Computed values

## BiV₃O₉(20-1) (C2/m, no. 12)
r²SCAN+rVV10 results
valence band maximum below the vacuum level: 8.18 eV

## LiGaSi2SeS (P-3m1), (0001) surface
r²SCAN+rVV10 results
valence band maximum below the vacuum level: 5.34 eV